{"compound": "isolated slab with 6 metal-atom layers built from bulk non-polar Pbcn HfO2 in the (001) orientation", "system": "indexed on a 4.9 × 5.7 × 5.2 Å cell, with 1 H2O taken up on each face per 28 Å² cell", "method": "one-shot HSE06 on r²SCAN+rVV10 orbitals and geometries", "remark": "the same calculation in r2SCAN+rVV10 missed its lab check", "E_surf (mean of both faces, relative to the crystal and free H2O at 0 K) [J/m²]": 0.71, "E_ads per H2O on the clean slab (negative if exothermic) [eV]": -1.646}
{"compound": "isolated slab with 5 metal-atom layers built from bulk P42/nmc ZrO2 in the (101) orientation", "system": "indexed on a 3.6 × 3.6 × 5.2 Å cell, at -3% biaxial strain, bare", "method": "PBEsol on r²SCAN+rVV10 geometries", "remark": "not checked against measurements", "E_surf (mean of both faces, relative to the equally strained crystal) [J/m²]": 1.05, "energy above the unstrained bulk P21/c phase [meV per cation]": 370.7, "energy of the equally strained parent crystal relative to the unstrained bulk monoclinic (P21/c) phase [meV per cation]": 90.8, "abs. face-to-face vacuum-level offset [eV]": 0.01}
{"compound": "a free-standing (111) film of 5 cation layers cut from monoclinic (P21/c) Hf0.5Zr0.5O2", "system": "Hf and Zr in alternate planes, at -3% biaxial strain, bare", "method": "r²SCAN+rVV10", "remark": "not checked against measurements", "E_surf (mean of both faces, relative to the equally strained crystal) [J/m²]": 1.54, "energy above the unstrained bulk P21/c phase [meV per cation]": 512.0, "energy of the equally strained parent crystal relative to the unstrained bulk monoclinic (P21/c) phase [meV per cation]": 67.9, "abs. face-to-face vacuum-level offset [eV]": 0.04}